bare TiN(100), Si atom (in C3H9Si; bonded to 3 C, and to N of the surface) of the adsorbed product of the step SiMe3(NHSiMe3) → SiMe3* + NHSiMe3*, coverage 0.86 per nm² by r2SCAN on r2SCAN+rVV10 geometries (remark: the program warned about the relaxation's electronic state; the product may have lower forms) -> ground-state q_Bader(Si) 2.83 e
α-cristobalite SiO2(101) with 4.9 single silanols per nm², band of the antisymmetric deformation of CH3 bonded to N (4 modes per cell) at the reacting site before the step O-Hf(C5H5)(NMe2)(OH)* + H2O → O-Hf(C5H5)(OH)2* + HNMe2 (earlier: HfCp(NMe2)3 binds at O-H and loses NMe2 as HNMe2, then H2O replaces the grafted group's NMe2 with OH, releasing HNMe2), 1.6 nm² cell by r2SCAN+rVV10 (remark: such values missed their lab check in r2SCAN+rVV10) -> harmonic vibrational frequency of the band's lowest mode 1463 1/cm, harmonic frequency ω of the band's highest-frequency mode 1511 1/cm, harmonic wavenumber ν̃ probed by a surface-normal electric field 1490 1/cm, ω_harm (E ∥ surface) 1481 1/cm
dissociation of adsorbed BHOC(CH3)(CHC(CH3)(O)) into acac* and BH* on Rh(100), acac: acetylacetonate by harmonic transition-state theory on RPBE//rev-vdW-DF2 (remark: a lower path, on which other bonds change too, may exist; the barrier may be far too high, as the path may not begin at the reactant's lowest pose; further bonds break past the saddle) -> log10 kb (s⁻¹ per site, unit coverages) at 300 °C 3.3
P in bcc Mo (lattice diffusion) by PBEsol (remark: the same calculation in r2SCAN missed its lab check) -> sum of migration energy and any defect formation energy 3.90 eV
single W adatom on Ta(110) with Mo in a quarter of its top layer by r2SCAN+rVV10 (remark: the added element's arrangement is assumed) -> d_min(adatom–Mo) at the lowest-energy adsorption site 2.36 Å, height above the topmost atom of the clean surface at the most stable adsorption site 1.63 Å, Bader charge q in the most favorable site -0.54 e, adatom spin moment magnitude (Hirshfeld) at the preferred adsorption site 0.00 Bohr magnetons
clean AlAs(001) with the β form of the centred (4×4) reconstruction, reaction GaCl3(g) → GaCl2* + Cl* (dissociative adsorption) at the two atoms of one dimer (bare As and bare As), the dimer is the middle one of its block, 1.28 nm² cell by HSE06-D3(BJ)//r2SCAN+rVV10 (remark: not checked against measurements) -> E(pre-reaction complex) − E(surface) − E(gas-phase reactant) -1.14 eV, ΔE from reactants at infinite separation to product -0.95 eV
K on Cu's site in amorphous Cu50Ta50, mean over sites by RPBE on r2SCAN geometries (remark: not checked against measurements; a learned potential made the glass; only 1 site gave a value; sites were chosen for an easy hop of the host's atom) -> hopping barrier to a neighbouring vacant Cu site 0.10 eV
reconstructed amorphous Al2O3 with OH, plus 0.9 HCl per nm², recoil ejection of AlCl from the surface, kick along the outward normal to the group fragment of 1 Al and 1 Cl as a whole, which has 4 Al-O bonds to the surface and whose Al lies 2.50 Å below the highest atom, 1.11 nm² cell at 0 K by r2SCAN molecular dynamics (remark: not checked against measurements; a learned potential made the glass) -> outward kinetic energy left to the fragment of 1 Al and 1 Cl once it has escaped (estimated after a recoil of 22.19 eV) 5.54 eV
OH-terminated amorphous InGaZnO4 (6.9 OH nm⁻²), band of the rock of CH3 bonded to Si (the lower in wavenumber of 2 such; one mode per cell) at the reacting site after the step O-H* + O-SiMe2(NMe2)* → (O)2SiMe2* + HNMe2 (earlier: SiMe2(NMe2)2 binds at O-H and loses NMe2 as HNMe2), 1.2 nm² cell by r2SCAN+rVV10 (remark: not checked against measurements; one small patch, and a learned potential made the glass; the product may have lower forms) -> IR intensity per cell with the field normal to the surface 1.8 km/mol
gas-phase ligand exchange TiCpCl3 + Al(CH3)3 → Ti(CH3)Cl3 + Al(CH3)2Cp by ωB97X-D3(BJ) -> Ti–C bond distance (reacting bond, first reactant) 2.32 Å, BO_Mayer(Ti–C) of the reacting bond in reactant 1 2.13, Hirshfeld charge q_Ti in reactant 1 0.35 e, length of the reacting Al–C bond in the second reactant 1.96 Å, Mayer bond order (MBO) of the reactive Al–C bond in the second reactant 1.05, net atomic charge of Al in the second reactant from Hirshfeld analysis 0.59 e
baddeleyite-type HfO2, Ti-Li pair (Ti(Hf)–Li(i)), charge 0, spin 1/2, about C1 symmetry, nucleus: Li with 5 O at 1.86 to 2.10 Å, 1 Ti at 2.31 Å and 1 Hf at 2.66 Å, part of the defect, 2.31 Å from the atom with the most spin by DD-PBE0 on HSE06 geometries -> isotropic HFCC of ⁷Li 12.4 MHz, dipolar HFCC A_dip of ⁷Li (A∥ = A_iso + 2A_dip) 3.54 MHz, nuclear quadrupole coupling constant of lithium-7 -0.21 MHz, spin density integrated over the atom's Voronoi cell 0.033 electrons
IrO2 [P42/mnm], I trapped at a vacancy of O, I next to 4 Ir and 6 O by r2SCAN -> smallest ħω of the three localized I modes in a rigid host lattice 21 meV, intermediate ħω of the three localized I modes in a rigid host lattice 31 meV, highest I vibrational frequency ħω in the rigid-lattice approximation 40 meV
porous organosilicate glass (SiCOH) with two methyl groups to three Si (modelled as Si27C18O45H54), reaction Si-O + H2S → Si-SH + H-O of one molecule with one Si-O bond, at one 1.63 Å bond picked for a low transition state, with the attacked Si bonded to 3 O and 1 C, and the leaving O to 2 Si at an angle of 144° to the bond, with the molecule beside it, before it reacts by r2SCAN+rVV10 (remark: the glass is a bond-switching model) -> Si(attacked)–O(leaving) distance 1.64 Å, Si–S distance (attacked atom to the molecule's S) 4.24 Å, internuclear distance r from the transferred H to the S of the attacking molecule 1.34 Å, O(leaving)–H(transferred) distance 3.81 Å
zinc-blende SiGe [F-43m], P on Ge's site next to Sb on Si's site, an ordered alloy, charge +1, spin 1/2, about C3v symmetry, nucleus: P with 3 Si at 2.29 Å and 1 Sb at 2.76 Å, part of the defect and with the most spin by r2SCAN on HSE06 geometries (remark: the isotropic part lacks core polarization) -> A_iso(³¹P) 536 MHz, dipolar ³¹P hyperfine coupling T (A∥ = A_iso + 2T) 79.2 MHz
MoC [No. 187], vacancy-assisted Be migration, on C's site, paired with a vacancy of C by PBEsol on r2SCAN geometries (remark: not checked against measurements) -> solute–vacancy binding energy (positive = attractive) 0.37 eV
amorphous In-Ga oxide (In:Ga = 1:5), O atom (neighbours Ga at 1.86 Å (which has 4 O), Ga at 1.92 Å (5 O), In at 2.03 Å (5 O); 2.39 Å from the defect) at interstitial H (charge -1; as H on metal; nearest metals Ga at 1.6 Å, Ga at 2.1 Å, In at 2.9 Å, Ga at 3.0 Å and Ga at 3.0 Å) by HSE06 on r2SCAN geometries (remark: such values missed their lab check; a learned potential made the glass; usually not the lowest form at this charge) -> ¹⁷O C_Q 6.96 MHz, quadrupole asymmetry parameter η 0.35
HCl(ads) → Cl(ads) + H(ads) on Ir(111) with 7.8 Cl atoms per nm² preadsorbed, 1.03 nm² cell by optB88-vdW//rev-vdW-DF2 (remark: the same calculation in rev-vdW-DF2 missed its lab check on clean surfaces' barriers; the search may have missed a lower arrangement of the layer) -> reaction barrier measured from the adsorbed reactant 0.68 eV, reverse activation barrier from the separately adsorbed products 0.70 eV, energy of the activated complex relative to the reactant in the gas phase 0.42 eV
aqueous reaction in which ethaneperoxoic acid oxidizes SiH(OH)2-H at its Si–H bond, 3 further explicit waters, etchant at 1 mol/L, multistep oxidation by LC-ωPBE-D3(BJ)/SMD//B3LYP-D4 (remark: this method missed its lab check) -> ΔG of the reactant complex vs. separated reactants (25 °C) 17.5 kJ/mol, free energy of activation from the separated reactants to the first transition state at 25 °C (Si–O bond formation with 3 hydrogen transfers) 70.0 kJ/mol, Gibbs free energy at 25 °C of adduct intermediate Int1 referenced to the infinitely separated reactants 39.3 kJ/mol, G(INT2, adduct) − G(separated reactants) at 25 °C 63.8 kJ/mol, Gibbs energy of the third transition state relative to the separated reactants (H-O forms, Si-H breaks and O-O breaks, 25 °C) 113.9 kJ/mol, G_rel of the product complex (25 °C, reference: infinitely separated reactants) -440.6 kJ/mol
rearranged form of fluorinated wurtzite ZnO(10-10), with F, recoil ejection of F from the surface, kick along the outward normal to the F atom, which has 3 F-Zn bonds to the surface and lies 1.93 Å below the highest atom, 1.34 nm² cell at 0 K by HSE06 on r2SCAN geometries (remark: not checked against measurements) -> energy to remove a neutral F atom to infinity without relaxation 6.08 eV
Ge(111):H (1 H per top Ge), etch step (*Ge)SiBr3 → *GeBr + SiBr2(g) (SiBr2 leaving), 1.25 nm² cell by r2SCAN+rVV10 (remark: its k-points omit Γ, so the gap may be too wide) -> vacuum-aligned HOMO level of the starting slab -4.95 eV, lowest unoccupied level of the slab relative to the vacuum level before reaction -3.46 eV, top of the slab's occupied states relative to vacuum at the end of the step, with any evolved gas removed -4.98 eV, E_LUMO of the reacted slab (E_vac = 0, any gas product removed) -3.49 eV
gaseous Si2H5, name: disilanyl radical by binary-encounter-Bethe (BEB) theory on G0W0 levels//ωB97X-D3(BJ) (remark: not checked against measurements) -> total EI cross section (10 eV) 0.242 Å², total EI cross section (12 eV) 0.683 Å², total EI cross section (15 eV) 2.18 Å², total EI cross section (20 eV) 4.70 Å², total EI cross section (30 eV) 7.81 Å², total EI cross section (50 eV) 9.43 Å²
polar Pca2₁ ZrO2 containing In on 6.25% of cation sites together with compensating O-site vacancies on 1.56% of O sites, (111) film at 0% biaxial strain, one quasi-random Zr30In2O63 cell, uniform polarization reversal through the tetragonal structure by r2SCAN+rVV10 (remark: not checked against measurements) -> ferroelectric switching energy barrier 29.7 meV per formula unit, energy of the switched state referenced to the as-built state, dopants staying on the same sites 0.6 meV per formula unit, spontaneous polarization Ps (half the switched charge along c) 49.6 μC cm⁻², out-of-plane Ps 28.9 μC cm⁻²
the reaction HCHO* → CH2* + O* on Ru(0001) precovered with 1.3 cod per nm², 1.59 nm² cell, cod: 1,5-cyclooctadiene by RPBE//rev-vdW-DF2 (remark: any barrier to entering the layer is left out) -> energy of the activated complex relative to the reactant in the gas phase 0.29 eV
amorphous 3:1:1 indium-gallium-zinc oxide, H atom (neighbours Ga at 1.66 Å (which has 4 O), In at 2.03 Å (4 O), In at 2.37 Å (5 O); nearest O at 2.18 and 2.44 Å) at an O vacancy with one H 2.8 Å away (charge -1; as H on metal; the missing O was bonded to 3 In and 1 Ga; the metals nearest to the vacant site are Ga at 1.4 Å, In at 2.0 Å, In at 2.5 Å, In at 3.6 Å and Ga at 3.9 Å) by r2SCAN (remark: such values missed their lab check, which had only other elements; a learned potential made the glass; metals trap two of the electrons, and in HSE06 such forms are almost never as stable as charge +1) -> ²H quadrupole coupling constant C_Q 0.041 MHz, quadrupole asymmetry parameter η 0.50
Nb substituting for one Ni atom 5.2 Å beneath the (100) surface of ferromagnetic Ni by BEEF-vdW on rescaled rev-vdW-DF2 geometries (remark: the same calculation in rev-vdW-DF2 missed its lab check on pure metals) -> formation energy of substitutional Nb on the Ni site, referenced to solid Nb and ferromagnetic solid Ni -0.68 eV
4H-SiC [No. 186], C-vacancy pair (C(Si)–Vac(Si)), on the hexagonal site of Si and the quasi-cubic site of Si, net spin 0 μB at charge 0 and 1 μB at charge -1, in a metastable form at charge -1 by HSE06 (remark: the spin is unsure; may be a broken-symmetry spin state) -> (-/0) level relative to the valence band maximum 1.58 eV, (-/0) level's depth below the conduction band minimum 1.56 eV
V_Si-3H complex near the Si3N4/Si(001) interface, 3.8 Å into the Si from interface 1 by HSE06 (remark: one site in one model; the defect moves or rebonds away from this site; includes a wider rearrangement of the stack; the carrier is trapped on other atoms nearby; not checked against measurements) -> energy of the passivation reaction with respect to free H2 molecules, for a Fermi level at the center of the Si bandgap (negative values exothermic) -1.90 eV
W [No. 229], ordered alloy with Ga on 1 of 16 W sites, neutral W15Ga cell of symmetry Pm-3m, in tension along [100], other stresses relaxed by r2SCAN -> E_strain at tensile strain ε = 15% 257.5 meV per atom, E_strain at tensile strain ε = 17.5% 313.7 meV per atom
cyclo[C(CH3)CH2CH2CH2CH] adsorbed on Hf/N-terminated HfN(100) by rev-vdW-DF2 (remark: this method missed its lab check) -> adsorption energy E_ads (negative = bound) -1.02 eV, formation energy relative to CH4(g) and H2(g) 4.23 eV
SiH2Cl2 on Si-terminated NbSi2(10-12) with 7.8 preadsorbed CH3 per nm², 1.53 nm² cell by rev-vdW-DF2 (remark: this method missed its lab check on clean surfaces; the surface itself rearranges; it may split as it lands; an adsorbed state may be short-lived; may include a further rebuilding of the surface; it binds differently on the clean surface) -> change in adsorbate binding energy from the clean surface (positive = weakened, negative = strengthened) 0.64 eV
shorted Hf0.5Zr0.5O2 FeCAP (Pca21 phase, (001) orientation) with RuAl(110) on both sides, 8 cation planes thick, ordered alloy, CsCl-type RuAl strained to fit the film, abrupt single-domain model, polarization counted from cubic fluorite, with 1/2 O removed and 1/2 N added for each outermost cation at its top interface, polarized toward the top interface by RPBE on r2SCAN+rVV10 geometries (remark: the same calculation in HSE06 missed its lab check) -> Schottky barrier for electrons ΦBn (P away from the contact) 1.44 eV, Schottky barrier for electrons ΦBn (P toward the contact) 1.48 eV, p-type Schottky barrier with polarisation pointing away from the interface 2.72 eV, hole Schottky barrier height with polarization pointing toward the interface 2.67 eV
Zn2SnO4 (P4122) with W on 12.5% of the Zn sites (3.1×10²¹ cm⁻³), periodic array of neutral dopants, site beside 6 O, at the undoped r2SCAN lattice, site symmetry 2, no spin-orbit coupling by r2SCAN (remark: not checked against measurements; the valence band edge is ill-defined) -> shift on doping of the fourth-lowest level into which the valence band edge splits (majority spin) 7.886 eV, spectral weight of the fourth-lowest level into which the valence band edge splits (majority spin) 7 %